MnAgNa₂Br₅ (Cmc2₁); r2SCAN+U+rVV10; zz component of the Ag electric-field-gradient tensor in its principal axis system 3.01 ×10²¹ V/m²; (V_xx − V_yy)/V_zz at the Ag site 0.92; zz component of the Mn electric-field-gradient tensor in its principal axis system 2.20 ×10²¹ V/m²; (V_xx − V_yy)/V_zz at the Mn site 0.19; absolute value of the nuclear quadrupole coupling constant of manganese 17.5 MHz; highest Mn NQR frequency 5.22 MHz
YTi2Si4 (Immm); DFT (r2SCAN); zz component of the Y electric-field-gradient tensor in its principal axis system 1.65 ×10²¹ V/m²; (V_xx − V_yy)/V_zz at the Y site 0.27; zz component of the Ti electric-field-gradient tensor in its principal axis system -2.47 ×10²¹ V/m²; (V_xx − V_yy)/V_zz at the Ti site 0.79; absolute value of the nuclear quadrupole coupling constant of titanium 14.7 MHz; highest Ti NQR frequency 2.95 MHz
Rb₂Sb₂OF₁₀ (P2₁/c); DFT (r2SCAN); zz component of the O electric-field-gradient tensor in its principal axis system 13.1 ×10²¹ V/m²; (V_xx − V_yy)/V_zz at the O site 0.61; absolute value of the nuclear quadrupole coupling constant of oxygen 8.08 MHz; highest O NQR frequency 2.28 MHz
Ca2SnGeN4 (Pmn21); DFT (r2SCAN); zz component of the Ca electric-field-gradient tensor in its principal axis system -4.63 ×10²¹ V/m²; (V_xx − V_yy)/V_zz at the Ca site 0.25; absolute value of the nuclear quadrupole coupling constant of calcium 4.57 MHz; highest Ca NQR frequency 0.973 MHz; zz component of the Sn electric-field-gradient tensor in its principal axis system -6.61 ×10²¹ V/m²; (V_xx − V_yy)/V_zz at the Sn site 0.41
AmNaFr₂Br₆ (Fm-3m); r2SCAN+rVV10; zz component of the Br electric-field-gradient tensor in its principal axis system 7.54 ×10²¹ V/m²; (V_xx − V_yy)/V_zz at the Br site 0.18; absolute value of the nuclear quadrupole coupling constant of bromine 56.3 MHz; highest Br NQR frequency 28.3 MHz
TaZrHf₂N (P4/mmm); DFT (r2SCAN); zz component of the N electric-field-gradient tensor in its principal axis system 0.46 ×10²¹ V/m²; (V_xx − V_yy)/V_zz at the N site 0.00; absolute value of the nuclear quadrupole coupling constant of nitrogen 0.228 MHz; highest N NQR frequency 0.171 MHz
Sr2GaVO6 (Fm-3m); DFT (r2SCAN); zz component of the Sr electric-field-gradient tensor in its principal axis system 0.00 ×10²¹ V/m²; zz component of the Ga electric-field-gradient tensor in its principal axis system 0.00 ×10²¹ V/m²; zz component of the V electric-field-gradient tensor in its principal axis system 0.00 ×10²¹ V/m²; zz component of the O electric-field-gradient tensor in its principal axis system 5.87 ×10²¹ V/m²; (V_xx − V_yy)/V_zz at the O site 0.00; absolute value of the nuclear quadrupole coupling constant of oxygen 3.63 MHz
Pd₃TiSr₂Sb₄ (P-4m2); DFT (r2SCAN); zz component of the Sr electric-field-gradient tensor in its principal axis system 1.35 ×10²¹ V/m²; (V_xx − V_yy)/V_zz at the Sr site 0.48; absolute value of the nuclear quadrupole coupling constant of strontium 9.96 MHz; highest Sr NQR frequency 1.63 MHz; zz component of the Ti electric-field-gradient tensor in its principal axis system 0.22 ×10²¹ V/m²; (V_xx − V_yy)/V_zz at the Ti site 0.00
SnY₆P₂S₃ (C2/m); DFT (r2SCAN); zz component of the Sn electric-field-gradient tensor in its principal axis system 6.85 ×10²¹ V/m²; (V_xx − V_yy)/V_zz at the Sn site 0.25; zz component of the P electric-field-gradient tensor in its principal axis system 0.83 ×10²¹ V/m²; (V_xx − V_yy)/V_zz at the P site 0.24
MoCrO₄ (Cmmm); r2SCAN+U; zz component of the Cr electric-field-gradient tensor in its principal axis system -2.39 ×10²¹ V/m²; (V_xx − V_yy)/V_zz at the Cr site 0.85; absolute value of the nuclear quadrupole coupling constant of chromium 8.66 MHz; highest Cr NQR frequency 4.82 MHz; zz component of the Mo electric-field-gradient tensor in its principal axis system -3.26 ×10²¹ V/m²; (V_xx − V_yy)/V_zz at the Mo site 0.54
SnPaRb₂Se₄ (P2/m); r2SCAN+rVV10; zz component of the Sn electric-field-gradient tensor in its principal axis system 2.11 ×10²¹ V/m²; (V_xx − V_yy)/V_zz at the Sn site 0.06
perovskite lutetium chromite; r2SCAN+U; zz component of the Lu electric-field-gradient tensor in its principal axis system -19.0 ×10²¹ V/m²; (V_xx − V_yy)/V_zz at the Lu site 0.54; absolute value of the nuclear quadrupole coupling constant of lutetium 1599 MHz; highest Lu NQR frequency 332 MHz; zz component of the Cr electric-field-gradient tensor in its principal axis system 0.77 ×10²¹ V/m²; (V_xx − V_yy)/V_zz at the Cr site 0.38
Cu₂Yb (Imma); DFT (r2SCAN); zz component of the Cu electric-field-gradient tensor in its principal axis system 2.66 ×10²¹ V/m²; (V_xx − V_yy)/V_zz at the Cu site 0.43; absolute value of the nuclear quadrupole coupling constant of copper 14.2 MHz; highest Cu NQR frequency 7.29 MHz
VRb₆P₄ (P6₃mc); r2SCAN+rVV10; zz component of the V electric-field-gradient tensor in its principal axis system 0.03 ×10²¹ V/m²
MoLi₂OF₅ (Cm); r2SCAN+U; zz component of the Li electric-field-gradient tensor in its principal axis system 0.041 ×10²¹ V/m²; (V_xx − V_yy)/V_zz at the Li site 0.83; absolute value of the nuclear quadrupole coupling constant of lithium 0.040 MHz; highest Li NQR frequency 0.022 MHz; zz component of the Mo electric-field-gradient tensor in its principal axis system 1.59 ×10²¹ V/m²; (V_xx − V_yy)/V_zz at the Mo site 0.78
C₁₆H₂₀N₈O₈Zn (P-1); r2SCAN+rVV10; zz component of the Zn electric-field-gradient tensor in its principal axis system 3.48 ×10²¹ V/m²; (V_xx − V_yy)/V_zz at the Zn site 0.71; absolute value of the nuclear quadrupole coupling constant of zinc 10.3 MHz; highest Zn NQR frequency 2.85 MHz